Computed values

With transition-state theory on optB88-vdW//r2SCAN+rVV10, we obtain for ZrCl4 adsorbed on amorphous Si3N4 with surface densities of 4.3 NH2 and 4.3 NH per nm² (1.16 nm² surface unit cell, gas-phase pressure of 10 Pa) (remark: not checked against measurements; one patch of a glass that a learned potential made; the slab has a lower form) a log10 of the equilibrium fractional coverage by the intact molecule, ignoring reactions (250 °C) of 0.0.
With r2SCAN+rVV10, we obtain for the reaction hexyne → C6H9* + H* (by C-H scission; hexyne = 3-hexyne) on bare molybdenum(110) (A = 1.12 nm² per cell) (remark: this method missed its lab check on barriers) an activation barrier (from the adsorbed state) of 0.53 eV and a transition-state energy (relative to the separated reactants) of -3.98 eV.
With r2SCAN ΔSCF, we obtain for an In atom (with a share of the trapped electrons; neighbours O at 2.09, 2.11 and 2.19 Å; nearest metal In at 2.81 Å; 3.85 Å from the defect) at interstitial H (charge -1; as a hydroxyl; nearest metals Zn at 2.4 Å, Ga at 2.5 Å, In at 2.6 Å, In at 2.7 Å and In at 2.8 Å) in amorphous In-Ga-Zn oxide (In:Ga:Zn = 5:1:3) (remark: not checked against measurements; a learned potential made the glass; metals trap two of the electrons, and in HSE06 such forms are almost never as stable as charge +1; without the cell's charged background, about 0.2 eV higher per unit of positive charge) a core-level In 3d binding-energy shift (relative to its element's mean in the defect-free film) of -0.37 eV.
With r2SCAN+rVV10, we obtain for a freestanding Hf0.5Zr0.5O2 membrane with (110) faces and 8 cation layers, derived from the polar oIII polymorph (Pca2_1) ([001] polar axis, layer-by-layer Hf/Zr ordering, biaxial strain ε = -3%, adsorbate-free) (remark: this method missed its lab check; it may have no barrier to the lower form; only metastable) a change from the bulk in the spacing between cation layers 1 and 2 (counted from the surface, mean of both faces) of -15.2 %, a change from the bulk in the spacing between cation layers 2 and 3 (counted from the surface, mean of both faces) of 7.0 %, a change from the bulk in the spacing between cation layers 3 and 4 (counted from the surface, mean of both faces) of -4.5 % and a change from the bulk in the spacing between cation layers 4 and 5 (counted from the surface, mean of both faces) of 2.5 %.
Calculations on Sm:HfO2 in the antipolar Pbca phase, 12.5 cation% Sm, with compensating V_O on 3.12% of O sites (cell and ions relaxed to zero stress, single Hf28Sm4O62 SQS cell) with HSE06 on r2SCAN+rVV10 geometries (remark: not checked against measurements; 4f levels left out) yield a calculated band gap (counting any defect levels) of 5.67 eV.
Calculations on gaseous In(allyl)2 (name: bis(allyl)indium) with ωB97M-V//ωB97X-D3(BJ) yield a change in the cation's energy on relaxing from the neutral's geometry of -0.74 eV and a change in the anion's energy on relaxing from the neutral's geometry of -0.38 eV.
With r2SCAN-D4/SMD//B3LYP-D4, we obtain for the oxidation of the Ge–Te bond in the GeTe cluster model GeH2(OH)-TeGeH3 by Br2 in aqueous solution (pathway other than the lowest located, oxidation via two or more elementary steps, 3 additional waters treated explicitly, 1 molar etchant) (remark: this method missed its lab check; rough, as a constrained structure stands in for a saddle) a Gibbs energy barrier at 25 °C (largest rise from the reactants or any minimum reached first) of 29.6 kJ/mol.
With r2SCAN, we obtain for an O atom (bonded to 1 In and 2 Zn; 2.53 Å from the defect) at interstitial H (charge +1; as a hydroxyl; nearest metals In at 2.6 Å, In at 2.6 Å, Zn at 3.7 Å, Zn at 3.7 Å and Zn at 3.8 Å) in InGaZnO4 (amorphous, low density, 4.75 g/cm³) (remark: not checked against measurements; a learned potential made the glass; without the cell's charged background, about 0.2 eV higher per unit of positive charge; with the core hole its sign may differ) an initial-state O 1s binding-energy shift (relative to its element's mean in the defect-free film) of -0.62 eV and an initial-state O 1s binding-energy shift (relative to the same atom without the defect) of -0.18 eV.
With optB88-vdW//r2SCAN+rVV10, we obtain for the reaction O-H* + Ru(cymene)(chd) → O-Ru(cymene)(chd·H)* (Ru(cymene)(chd) = (1,3-cyclohexadiene)(p-cymene)ruthenium) on a-HfO2 with a surface OH coverage of 6.7 per nm² (A = 1.19 nm² per cell) (remark: not checked against measurements; one patch of a glass that a learned potential made) a reaction energy (from the separated reactants to the adsorbed products) of -1.23 eV.
With r2SCAN, we obtain for an O atom (bonded to 1 In and 2 Ga; 3.32 Å from the defect) at interstitial H (charge -1; as a hydroxyl; nearest metals Ga at 2.5 Å, In at 2.6 Å, Ga at 2.7 Å, Ga at 3.0 Å and Ga at 3.1 Å) in amorphous In-Ga oxide (In:Ga = 1:5) (remark: not checked against measurements; a learned potential made the glass; metals trap two of the electrons, and in HSE06 such forms are almost never as stable as charge +1; without the cell's charged background, about 0.2 eV higher per unit of positive charge; with the core hole its sign may differ) an initial-state O 1s binding-energy shift (relative to its element's mean in the defect-free film) of -0.42 eV and an initial-state O 1s binding-energy shift (relative to the same atom without the defect) of -0.06 eV.
Calculations on a B dopant on a Ge site in α-quartz germanium dioxide (charge +1, spin 1, about C1 symmetry, nucleus: Ge with 4 O at 1.72 to 1.83 Å, 4.13 Å from the atom with the most spin) with HSE06 (remark: a lower, rearranged state exists) yield a quadrupole coupling eQVzz/h of ⁷³Ge of -41.1 MHz, a field-gradient asymmetry η of 0.49, a net spin on the atom (in its Voronoi cell) of -0.007 electrons, a net s spin on the atom (in its PAW sphere) of -0.004 electrons, a net p spin on the atom (in its PAW sphere) of -0.009 electrons and a net d spin on the atom (in its PAW sphere) of 0.003 electrons.
With HSE06, we obtain for a Cu dopant on an As site in monoclinic arsenic triselenide (4e site, 3-fold Se coordination, ⟨d⟩ = 2.43 Å) (remark: this method missed its lab check on levels) a zero phonon line (electron capture at charge -1) of 0.68 eV, a relaxation energy (electron capture at charge -1) of 0.27 eV, a mean phonon energy (electron capture at charge -1) of 18 meV, a lower bound on the Huang Rhys factor (electron capture at charge -1) of 14.6, a classical barrier to nonradiative capture (electron capture at charge -1) of 0.16 eV and an emission peak if radiative (electron capture at charge -1) of 0.41 eV.